Computed values

We ran r2SCAN+rVV10 on CsSr2Cl5 (Immm) and found that its vibrational Helmholtz energy A_vib at 50 K is 22 meV atom⁻¹, its vibrational Helmholtz energy A_vib at 100 K is 16 meV atom⁻¹, its vibrational Helmholtz energy A_vib at 200 K is -9 meV atom⁻¹, its vibrational Helmholtz energy A_vib at 298 K is -47 meV atom⁻¹, its vibrational Helmholtz energy A_vib at 600 K is -204 meV atom⁻¹ and its vibrational Helmholtz energy A_vib at 1000 K is -473 meV atom⁻¹.
We ran HSE06 + SOC on conduction electrons in Mg₃PtO₈B₂ (C2/m) (remark: The electrons are so heavy that they may hop rather than move in bands, which the calculation assumes) and found that its (S²σ/τ)_max at T = 300 K is 14 ×10¹⁰ W/(m K² s), its (S²σ/τ)_max at T = 600 K is 18 ×10¹⁰ W/(m K² s) and its (S²σ/τ)_max at T = 900 K is 19 ×10¹⁰ W/(m K² s).
When holes in barium palladium silicide (BaPdSi) (P2₁3) is calculated with r2SCAN + SOC (remark: The undoped crystal's own electrons and holes change the coefficient by 10 μV/K or more up to 10²¹ per cm³ at 300 K, up to 10²¹ at 600 K and up to 10²¹ at 900 K, and the second set's often at heavier doping and lower temperature too. Those values hang on the overlap, and on giving electrons and holes the same relaxation time. HSE06 gives these bands no gap), the (S²σ/τ)_max at T = 300 K is 0.83 ×10¹⁰ W/(m K² s), the (S²σ/τ)_max at T = 600 K is 4.1 ×10¹⁰ W/(m K² s) and the (S²σ/τ)_max at T = 900 K is 9.2 ×10¹⁰ W/(m K² s).
When Ca3MgSe4 (P4/mmm) is calculated with r2SCAN+rVV10 (remark: without LO-TO splitting), the ω_max(Γ) is 240 cm-1.
We ran HSE06 + SOC on lautite (CuAsS) and found that its Seebeck coefficient S (undoped, DOS scattering, 300 K) is -70 μV/K, its Seebeck coefficient S (undoped, DOS scattering, 600 K) is 35 μV/K and its Seebeck coefficient S (undoped, DOS scattering, 900 K) is 2 μV/K.
We ran r2SCAN + SOC on conduction electrons in calcium cadmium germanide (CaCdGe) (P6̄2m) (remark: The undoped crystal's own electrons and holes change the coefficient by 10 μV/K or more up to 10²⁰ per cm³ at 300 K, up to 10²⁰ at 600 K and up to 10²⁰ at 900 K, and the second set's often at heavier doping and lower temperature too. Those values hang on the overlap, and on giving electrons and holes the same relaxation time. r2SCAN can close a real gap. HSE06 gives these bands no gap) and found that its (S²σ/τ)_max at T = 300 K is 34 ×10¹⁰ W/(m K² s), its (S²σ/τ)_max at T = 600 K is 70 ×10¹⁰ W/(m K² s) and its (S²σ/τ)_max at T = 900 K is 92 ×10¹⁰ W/(m K² s).
When holes in strontium lanthanum niobium oxide (Sr₂LaNbO₆) (P2₁/c) is calculated with r2SCAN + SOC (remark: The holes are so heavy that they may hop rather than move in bands, which the calculation assumes), the Seebeck coefficient S at T = 300 K and doping concentration 1e+18 cm⁻³ is 777 μV/K, the Seebeck coefficient S at T = 300 K and doping concentration 1e+19 cm⁻³ is 579 μV/K, the Seebeck coefficient S at T = 300 K and doping concentration 1e+20 cm⁻³ is 381 μV/K and the Seebeck coefficient S at T = 300 K and doping concentration 1e+21 cm⁻³ is 184 μV/K.
We ran r2SCAN + SOC on holes in calcium gold fluoride (CaAu₂F₁₂) (C2) (remark: The holes are so heavy that they may hop rather than move in bands, which the calculation assumes) and found that its Seebeck coefficient S at T = 300 K and doping concentration 1e+18 cm⁻³ is 842 μV/K, its Seebeck coefficient S at T = 300 K and doping concentration 1e+19 cm⁻³ is 644 μV/K, its Seebeck coefficient S at T = 300 K and doping concentration 1e+20 cm⁻³ is 445 μV/K and its Seebeck coefficient S at T = 300 K and doping concentration 1e+21 cm⁻³ is 247 μV/K.
We ran r2SCAN+rVV10 on ordered Sb₂Te₁.₅Se₁.₅ (Cm) and found that its density of states at the Fermi level with spin-orbit coupling is 0.00 per eV per atom.
When aluminum arsenide (AlAs) (P4₂/mnm) is calculated with r²SCAN, the Frohlich constant for electrons is 0.241, the conduction-band polaron binding energy is 12 meV, the electron polaron effective mass is 0.32 m₀, the hole Fröhlich coupling constant is 0.317, the h⁺ polaron binding energy is 15 meV and the mean energy of the longitudinal polar phonons is 48 meV.
We ran r2SCAN+U on In₂NiGeO₆ (R3) (at 600 K) and found that its cubic force at classical thermal amplitudes (% of harmonic) is 20, its percentage contribution of four-phonon processes to the scattering of heat-carrying phonons is 7 and its percentage contribution of tunneling to thermal conductivity is 10.
When ordered GaAs₀.₈₇₅P₀.₁₂₅ (F4̄3m) (at 600 K) is calculated with r²SCAN, the median phonon MFP for thermal transport is 150 nm, the median speed of heat-carrying phonons is 2.6 km/s and the median lifetime of heat-carrying phonons is 56 ps.